First-principles data

Task: estimate the PBE+D3(BJ) result for the neutral S vacancy (site 2 of 3) in Mo3S6TaTe2 (P-6m2) (36-atom cell).
Answer: density of states within about 0.4 eV of the Fermi level 0.207 states/eV per atom

Q: What does vdW-DF-cx give for In3GaPSb3 (Amm2)?
A: The density of states within about 0.4 eV of the Fermi level is 0.126 states/eV per atom and the energy of mixing from Ga4PSb3 and In4PSb3 in the Amm2 structure is 38.82 meV/atom.

Q: What does r2SCAN+D3(BJ)-ATM give for Ag6InSn (Pmm2)?
A: The density of states within about 0.4 eV of the Fermi level is 0.284 states/eV per atom.

Q: What does RPBE give for Pd5Al3 (Pbam)?
A: The density of states within about 0.4 eV of the Fermi level is 0.324 states/eV per atom.

Task: estimate the DFT (PBE) result for the neutral Mo vacancy in molybdenum disilicide (Fmmm) (under +0.75% of biaxial strain in the (110) plane, 27-atom cell).
Answer: density of states within about 0.4 eV of the Fermi level 0.152 states/eV per atom

Task: estimate the DFT (r2SCAN) result for a neutral Mo vacancy in MoCrAl (I4mm) (27-atom cell).
Answer: density of states within about 0.4 eV of the Fermi level 0.567 states/eV per atom, spin polarisation near the Fermi level 17.23 %, net spin moment of the cell 10.53 μB and largest spin moment on one atom 2.066 μB

Task: estimate the PBE+D3(BJ) result for a Br atom occupying a Se lattice site (site 7 of 7) in Nb2SSe7W2 (Pm) (1 in 14).
Answer: density of states within about 0.4 eV of the Fermi level 0.291 states/eV per atom

Q: What does DFT-LDA give for N3Nb2Ta (Amm2)?
A: The density of states within about 0.4 eV of the Fermi level is 0.112 states/eV per atom.